HSE06 on r2SCAN geometries gives Ni on an interstitial site at the Shockley partial with a 90° angle between Burgers vector and dislocation line in elemental silicon in Fd-3m (Burgers vector 1/6⟨112⟩, line along ⟨110⟩, glide plane (111), core structure: glide set, with the single-period reconstruction, one defect per 15.4 Å of line) (remark: the same calculation in r2SCAN missed its lab check; the clean core has a lower form, which was corrected for) a segregation energy to the dislocation for charge state 0, sign chosen so that positive means attraction of 0.61 eV.

DFT (PBEsol) gives substitutional Ta on the Pt site at the 1/2⟨110⟩ 60° dislocation in platinum in Fm-3m (Burgers vector 1/2⟨110⟩, line along ⟨110⟩, glide plane (111), one defect per 8.3 Å of line) (remark: the same calculation in r2SCAN missed its lab check in other metals) a dislocation binding energy Eb (Eb > 0 means attraction) of 0.12 eV.

r2SCAN on PBEsol geometries predicts that S on Ag's site at the 1/2⟨110⟩ edge dislocation in Ag in Fm-3m (Burgers vector 1/2⟨110⟩, line along ⟨112⟩, glide plane (111), one defect per 9.9 Å of line) (remark: this method missed its lab check) has a dislocation binding energy Eb (Eb > 0 means attraction) of 0.19 eV.

dielectric-dependent r2SCAN hybrid on r2SCAN geometries predicts that substitutional Sn on the Si site at a pure-edge threading dislocation (b = a) in carborundum in P63mc (4H polytype, Burgers vector 1/3⟨11-20⟩, line along [0001], glide plane (1-100), lowest core structure found, one defect per 10.1 Å of line) (remark: the same calculation in r2SCAN missed its lab check in Si; may not be converged with the cell's size; a better reconstructed core would probably bind less) has a segregation energy to the dislocation for charge state 0, sign chosen so that positive means attraction of 2.37 eV.